PBEsol, quasi-harmonic to first order run on filled skutterudite Fe4LaP12 finished: PBEsol coefficient of linear thermal expansion (CLTE) at 300 K, averaged over the three axes = 7.0 ×10⁻⁶ K⁻¹, mean linear CTE (300–1000 K, PBEsol) = 8.2 ×10⁻⁶ K⁻¹, thermodynamic Gruneisen parameter γ_th from PBEsol at T = 300 K = 1.39, α_V B_T (300 K, PBEsol) = 3.54 MPa/K
r²SCAN+rVV10 run on IrNaK2F6 in Fm-3m, #225 finished: volumetric mass density = 4.69 g/cm³, energy relative to competing phases = -8 meV/atom, atomisation energy per atom = 4.15 eV/atom
r2SCAN meta-GGA run on PtIrBaAs2 in I-4m2, #119 finished: net spin moment = 0.0 μB per atom
BEEF-vdW run on PbBaNa2 in F-43m, #216 finished: net spin moment = 0.0 μB per atom
r2SCAN meta-GGA run on CuC4N3 in Pmn21, #31 finished: high-frequency dielectric constant = 3.73
r2SCAN meta-GGA run on Sn2IrRh in P-3m1, #164 finished: volumetric mass density = 11.49 g/cm³, energy relative to competing phases = 2 meV/atom, atomisation energy per atom = 5.14 eV/atom, electronic DOS g(E_F) = 0.37 per eV per atom
r²SCAN+rVV10 run on RbF3 in Cmcm, #63 finished: E_form = -1.6 eV/atom
r²SCAN+rVV10 run on CuCaP in P63/mmc, #194 finished: volumetric mass density = 4.11 g/cm³, energy relative to competing phases = -125 meV/atom, atomisation energy per atom = 4.30 eV/atom, electronic DOS g(E_F) = 0.04 per eV per atom
r2SCAN meta-GGA run on Pt2AcSrP2 in P21, #4 finished: volume = 22 Å3/atom
HSE06 hybrid DFT run on Cu3CsTe2 in C2/m, #12 finished: computed band-gap energy = 1.2 eV
r²SCAN+rVV10 run on Heusler SnNi2Lu in Fm-3m, #225 finished: net spin moment = 0.0 μB per atom
r2SCAN meta-GGA run on beta-K2SO4-type Cs2SeO4 finished: E_form = -1.6 eV/atom; vs measured: formation enthalpy = -272.34 kcal/mol (298 K)